An O atom (bonded to 1 Ga and 3 Zn; 2.91 Å from the defect) at interstitial H (charge -1; as H on metal; nearest metals Zn at 1.7 Å, Zn at 1.8 Å, Zn at 1.9 Å, Zn at 2.6 Å and Zn at 3.3 Å) in amorphous oxide of Ga and Zn in the atomic ratio 1:2 was studied in DFT-r2SCAN (remark: not checked against measurements; a learned potential made the glass; usually not the lowest form at this charge; without the cell's charged background, about 0.2 eV higher per unit of positive charge; with the core hole its sign may differ), where its initial-state ΔBE(O 1s) vs. the O mean in the defect-free film equals 0.17 eV and its defect-induced initial-state shift in the O 1s binding energy of the same atom equals 0.36 eV.

Within DFT-r2SCAN, an O atom (bonded to 1 In and 2 Ga; 3.24 Å from the defect) at interstitial H (charge +1; as a hydroxyl; nearest metals Ga at 2.3 Å, Ga at 2.5 Å, In at 2.8 Å, Ga at 2.8 Å and In at 3.3 Å) in amorphous In-Ga oxide (In:Ga = 1:5) (remark: not checked against measurements; a learned potential made the glass; includes a lasting rearrangement of the glass; without the cell's charged background, about 0.2 eV higher per unit of positive charge; with the core hole its sign may differ) is found to have an initial-state ΔBE(O 1s) vs. the O mean in the defect-free film of 0.28 eV and a defect-induced initial-state shift in the O 1s binding energy of the same atom of -0.07 eV.

Within DFT-r2SCAN, an O atom (bonded to 3 In; 3.33 Å from the defect) at an O vacancy (charge 0; the missing O was bonded to 3 In and 1 Ga; nearest metals In at 1.7 Å, Ga at 1.8 Å, In at 2.2 Å, In at 2.6 Å and Ga at 3.0 Å) in amorphous In-Ga oxide (In:Ga = 1:1) (remark: not checked against measurements; a learned potential made the glass; with the core hole its sign may differ) is found to have an initial-state ΔBE(O 1s) vs. the O mean in the defect-free film of -0.37 eV and a defect-induced initial-state shift in the O 1s binding energy of the same atom of -0.11 eV.

Within DFT-r2SCAN, an O atom (bonded to 4 In; 2.79 Å from the defect) at an O vacancy (charge 0; the missing O was bonded to 4 In; nearest metals In at 1.6 Å, In at 1.9 Å, In at 2.0 Å, In at 2.7 Å and In at 3.6 Å) in amorphous In-Ga-Zn oxide (In:Ga:Zn = 4:1:1) (remark: not checked against measurements; a learned potential made the glass; with the core hole its sign may differ) is found to have an initial-state ΔBE(O 1s) vs. the O mean in the defect-free film of 0.46 eV and a defect-induced initial-state shift in the O 1s binding energy of the same atom of 0.15 eV.

Within DFT-r2SCAN, an O atom (bonded to 1 In, 1 Ga and 1 Zn; 2.65 Å from the defect) at two interstitial H from a split H2 (charge 0; as one H on metal and a hydroxyl; the metals nearest to either H are Zn at 1.6 Å, Ga at 2.4 Å, Zn at 2.5 Å, Ga at 2.6 Å and Zn at 2.7 Å) in amorphous InGaZnO4 of low density (5.53 g/cm³) (remark: not checked against measurements; a learned potential made the glass; with the core hole its sign may differ) is found to have an initial-state ΔBE(O 1s) vs. the O mean in the defect-free film of -0.23 eV and a defect-induced initial-state shift in the O 1s binding energy of the same atom of 0.02 eV.

An O atom (bonded to 3 Ga; 2.57 Å from the defect) at interstitial H (charge +1; as a hydroxyl; nearest metals Zn at 2.3 Å, In at 2.6 Å, Ga at 2.8 Å, Zn at 2.9 Å and Ga at 2.9 Å) in amorphous In-Ga-Zn oxide (In:Ga:Zn = 1:3:2) was studied in DFT-r2SCAN (remark: not checked against measurements; a learned potential made the glass; includes a lasting rearrangement of the glass; without the cell's charged background, about 0.2 eV higher per unit of positive charge; with the core hole its sign may differ), where its initial-state ΔBE(O 1s) vs. the O mean in the defect-free film equals 0.35 eV and its defect-induced initial-state shift in the O 1s binding energy of the same atom equals -0.01 eV.

An O atom (bonded to 4 In; 3.65 Å from the defect) at interstitial H (charge +1; as a hydroxyl; nearest metals Zn at 2.5 Å, In at 2.6 Å, In at 2.6 Å, In at 3.0 Å and Zn at 3.2 Å) in amorphous oxide of In and Zn in the atomic ratio 5:1 was studied in DFT-r2SCAN (remark: not checked against measurements; a learned potential made the glass; without the cell's charged background, about 0.2 eV higher per unit of positive charge; with the core hole its sign may differ), where its initial-state ΔBE(O 1s) vs. the O mean in the defect-free film equals 0.16 eV and its defect-induced initial-state shift in the O 1s binding energy of the same atom equals 0.06 eV.

An O atom (bonded to 2 In and 2 Zn; 2.83 Å from the defect) at an O vacancy holding one H (charge +1; as H on metal; the missing O was bonded to 1 In and 3 Zn; nearest metals Zn at 2.1 Å, Zn at 2.2 Å, Zn at 2.4 Å, In at 2.4 Å and Zn at 3.1 Å) in amorphous oxide of In and Zn in the atomic ratio 1:5 was studied in DFT-r2SCAN (remark: not checked against measurements; a learned potential made the glass; without the cell's charged background, about 0.2 eV higher per unit of positive charge; with the core hole its sign may differ), where its initial-state ΔBE(O 1s) vs. the O mean in the defect-free film equals 0.76 eV and its defect-induced initial-state shift in the O 1s binding energy of the same atom equals 0.22 eV.

Within DFT-r2SCAN, an O atom (bonded to 1 Ga and 3 Zn; 3.04 Å from the defect) at an O vacancy holding two H (charge 0; as two H on metals; the missing O was bonded to 4 Zn; nearest metals Zn at 1.8 Å, Zn at 2.1 Å, Zn at 2.4 Å, Zn at 2.8 Å and Ga at 3.4 Å) in amorphous In-Ga-Zn oxide (In:Ga:Zn = 1:3:6) (remark: not checked against measurements; a learned potential made the glass; with the core hole its sign may differ) is found to have an initial-state ΔBE(O 1s) vs. the O mean in the defect-free film of -0.31 eV and a defect-induced initial-state shift in the O 1s binding energy of the same atom of 0.13 eV.

An O atom (bonded to 1 In and 2 Ga; 3.51 Å from the defect) at an O vacancy with one H 2.3 Å away (charge -1; as H on metal; the missing O was bonded to 1 In and 2 Ga; the metals nearest to the vacant site are Ga at 1.7 Å, In at 1.7 Å, Ga at 2.2 Å, Zn at 3.2 Å and In at 3.2 Å) in amorphous In-Ga-Zn oxide (In:Ga:Zn = 2:1:1) was studied in DFT-r2SCAN (remark: not checked against measurements; a learned potential made the glass; it may ionize in a larger cell; metals trap two of the electrons, and in HSE06 such forms are almost never as stable as charge +1; without the cell's charged background, about 0.2 eV higher per unit of positive charge; with the core hole its sign may differ), where its initial-state ΔBE(O 1s) vs. the O mean in the defect-free film equals 0.16 eV and its defect-induced initial-state shift in the O 1s binding energy of the same atom equals 0.02 eV.

Within DFT-r2SCAN, an O atom (bonded to 3 Ga; 3.74 Å from the defect) at an O vacancy (charge 0; the missing O was bonded to 2 Ga and 1 Zn; nearest metals Ga at 1.6 Å, Zn at 1.8 Å, Ga at 2.3 Å, Ga at 2.5 Å and Zn at 3.4 Å) in amorphous Ga-Zn oxide (Ga:Zn = 2:1) (remark: not checked against measurements; a learned potential made the glass; with the core hole its sign may differ) is found to have an initial-state ΔBE(O 1s) vs. the O mean in the defect-free film of 0.22 eV and a defect-induced initial-state shift in the O 1s binding energy of the same atom of 0.31 eV.

An O atom (bonded to 2 Ga and 1 Zn; 2.78 Å from the defect) at an O vacancy holding one H (charge -1; as H on metal; the missing O was bonded to 2 Ga and 1 Zn; nearest metals Ga at 1.4 Å, Ga at 2.0 Å, Zn at 2.0 Å, Ga at 3.3 Å and Ga at 3.5 Å) in amorphous Ga-Zn oxide (Ga:Zn = 1:1) was studied in DFT-r2SCAN (remark: not checked against measurements; a learned potential made the glass; metals trap two of the electrons; includes a lasting rearrangement of the glass; without the cell's charged background, about 0.2 eV higher per unit of positive charge; with the core hole its sign may differ), where its initial-state ΔBE(O 1s) vs. the O mean in the defect-free film equals 0.19 eV and its defect-induced initial-state shift in the O 1s binding energy of the same atom equals 0.10 eV.

Within DFT-r2SCAN, an O atom (bonded to 4 Zn; 3.70 Å from the defect) at an O vacancy holding one H (charge +1; as H on metal; the missing O was bonded to 1 Ga and 2 Zn; nearest metals Zn at 1.7 Å, Zn at 1.8 Å, Ga at 2.9 Å, Zn at 3.0 Å and Zn at 3.5 Å) in amorphous Ga-Zn oxide (Ga:Zn = 1:5) (remark: not checked against measurements; a learned potential made the glass; without the cell's charged background, about 0.2 eV higher per unit of positive charge; with the core hole its sign may differ) is found to have an initial-state ΔBE(O 1s) vs. the O mean in the defect-free film of 0.19 eV and a defect-induced initial-state shift in the O 1s binding energy of the same atom of -0.15 eV.

An O atom (bonded to 4 In; 2.66 Å from the defect) at an O vacancy holding one H (charge -1; as H on metal; the missing O was bonded to 1 In, 1 Ga and 1 Zn; nearest metals Zn at 1.7 Å, Ga at 1.7 Å, In at 2.3 Å, In at 2.8 Å and Zn at 3.2 Å) in a-InGaZnO (In:Ga:Zn = 2:1:3) was studied in DFT-r2SCAN (remark: not checked against measurements; a learned potential made the glass; it may ionize in a larger cell; metals trap two of the electrons, and in HSE06 such forms are almost never as stable as charge +1; without the cell's charged background, about 0.2 eV higher per unit of positive charge; with the core hole its sign may differ), where its initial-state ΔBE(O 1s) vs. the O mean in the defect-free film equals -0.15 eV and its defect-induced initial-state shift in the O 1s binding energy of the same atom equals -0.17 eV.

An O atom (bonded to 2 Ga and 1 Zn; 2.78 Å from the defect) at an O vacancy (charge 0; the missing O was bonded to 3 Ga; nearest metals Ga at 1.6 Å, Ga at 1.7 Å, Ga at 2.1 Å, Zn at 2.8 Å and Ga at 3.0 Å) in amorphous oxide of Ga and Zn in the atomic ratio 5:1 was studied in DFT-r2SCAN (remark: not checked against measurements; a learned potential made the glass; with the core hole its sign may differ), where its initial-state ΔBE(O 1s) vs. the O mean in the defect-free film equals -0.18 eV and its defect-induced initial-state shift in the O 1s binding energy of the same atom equals 0.09 eV.

Within DFT-r2SCAN, an O atom (bonded to 2 Ga; 2.78 Å from the defect) at interstitial H (charge -1; as H on metal; nearest metals Ga at 1.6 Å, Ga at 2.0 Å, Ga at 3.1 Å, Ga at 3.6 Å and Ga at 3.6 Å) in amorphous Ga2O3 (remark: not checked against measurements; a learned potential made the glass; usually not the lowest form at this charge; without the cell's charged background, about 0.2 eV higher per unit of positive charge; with the core hole its sign may differ) is found to have an initial-state ΔBE(O 1s) vs. the O mean in the defect-free film of -0.73 eV and a defect-induced initial-state shift in the O 1s binding energy of the same atom of 0.02 eV.

An O atom (neighbours Zn at 1.88 Å (which has 3 O), Zn at 1.99 Å (4 O), Zn at 2.14 Å (4 O), In at 2.20 Å (6 O); 3.05 Å from the defect) at an O vacancy (charge +2; the missing O was bonded to 4 Zn; nearest metals Zn at 2.0 Å, Zn at 2.1 Å, Zn at 2.3 Å, Zn at 2.5 Å and Zn at 3.5 Å) in amorphous oxide of In and Zn in the atomic ratio 1:2 was studied in DFT-r2SCAN (remark: not checked against measurements; a learned potential made the glass; includes a lasting rearrangement of the glass; without the cell's charged background, about 0.2 eV higher per unit of positive charge; with the core hole its sign may differ), where its initial-state ΔBE(O 1s) vs. the O mean in the defect-free film equals 0.36 eV and its defect-induced initial-state shift in the O 1s binding energy of the same atom equals 0.42 eV.

Within DFT-r2SCAN, an O atom (bonded to 1 Ga and 2 Zn; 3.20 Å from the defect) at interstitial H (charge -1; as a hydroxyl; nearest metals Zn at 2.5 Å, Zn at 2.6 Å, Zn at 2.6 Å, Zn at 2.6 Å and In at 2.7 Å) in a-InGaZnO (In:Ga:Zn = 1:1:2) (remark: not checked against measurements; a learned potential made the glass; it may ionize in a larger cell; metals trap two of the electrons, and in HSE06 such forms are almost never as stable as charge +1; includes a lasting rearrangement of the glass; without the cell's charged background, about 0.2 eV higher per unit of positive charge; with the core hole its sign may differ) is found to have an initial-state ΔBE(O 1s) vs. the O mean in the defect-free film of -0.69 eV and a defect-induced initial-state shift in the O 1s binding energy of the same atom of -0.54 eV.

An O atom (bonded to 3 Ga and 1 Zn; 2.46 Å from the defect) at an O vacancy (charge 0; the missing O was bonded to 1 In, 1 Ga and 1 Zn; nearest metals Ga at 1.5 Å, In at 1.6 Å, Zn at 2.2 Å, Ga at 3.3 Å and Ga at 3.6 Å) in a-InGaZnO (In:Ga:Zn = 1:4:1) was studied in DFT-r2SCAN (remark: not checked against measurements; a learned potential made the glass; with the core hole its sign may differ), where its initial-state ΔBE(O 1s) vs. the O mean in the defect-free film equals 0.65 eV and its defect-induced initial-state shift in the O 1s binding energy of the same atom equals 0.41 eV.

Within DFT-r2SCAN, an O atom (bonded to 1 In and 2 Ga; 3.36 Å from the defect) at an O vacancy holding one H (charge -1; as H on metal; the missing O was bonded to 1 In and 2 Ga; nearest metals Ga at 1.6 Å, In at 1.7 Å, Ga at 2.1 Å, Ga at 3.2 Å and Ga at 3.8 Å) in amorphous oxide of In and Ga in the atomic ratio 1:2 (remark: not checked against measurements; a learned potential made the glass; metals trap two of the electrons, and in HSE06 such forms are almost never as stable as charge +1; without the cell's charged background, about 0.2 eV higher per unit of positive charge; with the core hole its sign may differ) is found to have an initial-state ΔBE(O 1s) vs. the O mean in the defect-free film of 0.03 eV and a defect-induced initial-state shift in the O 1s binding energy of the same atom of -0.09 eV.

An O atom (bonded to 1 In and 2 Ga; 2.66 Å from the defect) at an O vacancy (charge +2; the missing O was bonded to 2 In and 1 Ga; nearest metals In at 2.1 Å, In at 2.4 Å, Ga at 2.8 Å, Ga at 3.1 Å and Zn at 3.3 Å) in a-InGaZnO (In:Ga:Zn = 2:3:1) was studied in DFT-r2SCAN (remark: not checked against measurements; a learned potential made the glass; includes a lasting rearrangement of the glass; without the cell's charged background, about 0.2 eV higher per unit of positive charge; with the core hole its sign may differ), where its initial-state ΔBE(O 1s) vs. the O mean in the defect-free film equals 0.15 eV and its defect-induced initial-state shift in the O 1s binding energy of the same atom equals 0.22 eV.

An O atom (bonded to 2 In and 1 Zn; 3.55 Å from the defect) at an O vacancy with one H 4.1 Å away (charge -1; as H on metal; the missing O was bonded to 2 In and 2 Zn; the metals nearest to the vacant site are Zn at 1.6 Å, In at 1.8 Å, In at 2.5 Å, In at 3.1 Å and Zn at 3.3 Å) in amorphous oxide of In and Zn in the atomic ratio 1:1 was studied in DFT-r2SCAN (remark: not checked against measurements; a learned potential made the glass; metals trap two of the electrons, and in HSE06 such forms are almost never as stable as charge +1; without the cell's charged background, about 0.2 eV higher per unit of positive charge; with the core hole its sign may differ), where its initial-state ΔBE(O 1s) vs. the O mean in the defect-free film equals -0.27 eV and its defect-induced initial-state shift in the O 1s binding energy of the same atom equals 0.08 eV.

An O atom (bonded to 3 In and 1 Zn; 3.19 Å from the defect) at an O vacancy with one H 3.3 Å away (charge -1; as H on metal; the missing O was bonded to 3 In and 1 Zn; the metals nearest to the vacant site are In at 1.7 Å, In at 2.1 Å, In at 2.5 Å, In at 2.7 Å and Zn at 3.7 Å) in a-InGaZnO (In:Ga:Zn = 3:1:2) was studied in DFT-r2SCAN (remark: not checked against measurements; a learned potential made the glass; it may ionize in a larger cell; metals trap two of the electrons, and in HSE06 such forms are almost never as stable as charge +1; without the cell's charged background, about 0.2 eV higher per unit of positive charge; with the core hole its sign may differ), where its initial-state ΔBE(O 1s) vs. the O mean in the defect-free film equals -0.21 eV and its defect-induced initial-state shift in the O 1s binding energy of the same atom equals -0.07 eV.

An O atom (bonded to 1 In and 2 Ga; 2.50 Å from the defect) at an O vacancy with one H 4.1 Å away (charge -1; as H on metal; the missing O was bonded to 1 In and 2 Ga; the metals nearest to the vacant site are In at 1.6 Å, In at 1.6 Å, In at 2.9 Å, In at 3.2 Å and Ga at 3.5 Å) in amorphous oxide of In and Ga in the atomic ratio 2:1 was studied in DFT-r2SCAN (remark: not checked against measurements; a learned potential made the glass; metals trap two of the electrons, and in HSE06 such forms are almost never as stable as charge +1; without the cell's charged background, about 0.2 eV higher per unit of positive charge; with the core hole its sign may differ), where its initial-state ΔBE(O 1s) vs. the O mean in the defect-free film equals 0.10 eV and its defect-induced initial-state shift in the O 1s binding energy of the same atom equals -0.45 eV.

An O atom (bonded to 1 In and 2 Ga; 2.96 Å from the defect) at an O vacancy holding one H (charge -1; as H on metal; the missing O was bonded to 1 In and 2 Ga; nearest metals Ga at 1.9 Å, Ga at 1.9 Å, Zn at 3.0 Å, Ga at 3.1 Å and Ga at 3.2 Å) in a-InGaZnO (In:Ga:Zn = 1:2:1) was studied in DFT-r2SCAN (remark: not checked against measurements; a learned potential made the glass; it may ionize in a larger cell; metals trap two of the electrons, and in HSE06 such forms are almost never as stable as charge +1; includes a lasting rearrangement of the glass; without the cell's charged background, about 0.2 eV higher per unit of positive charge; with the core hole its sign may differ), where its initial-state ΔBE(O 1s) vs. the O mean in the defect-free film equals -0.06 eV and its defect-induced initial-state shift in the O 1s binding energy of the same atom equals 0.02 eV.

Within DFT-r2SCAN, an O atom (bonded to 3 In and 1 Zn; 2.91 Å from the defect) at an O vacancy holding two H (charge 0; as two H on metals; the missing O was bonded to 4 In; nearest metals In at 1.7 Å, In at 2.4 Å, In at 2.4 Å, In at 2.8 Å and Zn at 3.7 Å) in amorphous In-Zn oxide (In:Zn = 2:1) (remark: not checked against measurements; a learned potential made the glass; includes a lasting rearrangement of the glass; with the core hole its sign may differ) is found to have an initial-state ΔBE(O 1s) vs. the O mean in the defect-free film of -0.04 eV and a defect-induced initial-state shift in the O 1s binding energy of the same atom of 0.26 eV.

An O atom (neighbours Ga at 1.85 Å (which has 4 O), Ga at 1.87 Å (4 O), In at 2.12 Å (5 O); 2.42 Å from the defect) at an O vacancy (charge +2; the missing O was bonded to 2 In and 1 Ga; nearest metals Ga at 2.1 Å, In at 2.2 Å, In at 2.3 Å, In at 3.2 Å and Zn at 3.3 Å) in a-InGaZnO (In:Ga:Zn = 3:1:1) was studied in DFT-r2SCAN (remark: not checked against measurements; a learned potential made the glass; includes a lasting rearrangement of the glass; without the cell's charged background, about 0.2 eV higher per unit of positive charge; with the core hole its sign may differ), where its initial-state ΔBE(O 1s) vs. the O mean in the defect-free film equals 0.39 eV and its defect-induced initial-state shift in the O 1s binding energy of the same atom equals 0.73 eV.

An O atom (bonded to 2 In and 2 Zn; 2.57 Å from the defect) at interstitial H (charge +1; as a hydroxyl; nearest metals In at 2.4 Å, Zn at 2.5 Å, In at 2.6 Å, In at 2.7 Å and In at 3.0 Å) in a-InGaZnO (In:Ga:Zn = 5:1:6) was studied in DFT-r2SCAN (remark: not checked against measurements; a learned potential made the glass; without the cell's charged background, about 0.2 eV higher per unit of positive charge; with the core hole its sign may differ), where its initial-state ΔBE(O 1s) vs. the O mean in the defect-free film equals 0.05 eV and its defect-induced initial-state shift in the O 1s binding energy of the same atom equals 0.18 eV.